Simulation summary

We ran r2SCAN on Li5Tl2 (R-3m) (structure optimized with r2SCAN) and found that its ballistic conductance per unit area across the (0001) plane is 0.591 ×10¹⁵ S/m², its ballistic conductance per unit area across the (10-10) plane is 0.593 ×10¹⁵ S/m², its ballistic conductance per unit area across the (11-20) plane is 0.579 ×10¹⁵ S/m² and its ballistic conductance per unit area across the (10-11) plane is 0.597 ×10¹⁵ S/m².
When BaCu2P4 (Fddd) (r²SCAN geometry, a < b < c setting) is calculated with r2SCAN, the ballistic conductance per unit area across the (001) plane is 0.0738 ×10¹⁵ S/m², the ballistic conductance per unit area across the (100) plane is 0.0706 ×10¹⁵ S/m², the ballistic conductance per unit area across the (010) plane is 0.0772 ×10¹⁵ S/m², the ballistic conductance per unit area across the (110) plane is 0.0762 ×10¹⁵ S/m², the ballistic conductance per unit area across the (101) plane is 0.0716 ×10¹⁵ S/m² and the ballistic conductance per unit area across the (011) plane is 0.0798 ×10¹⁵ S/m².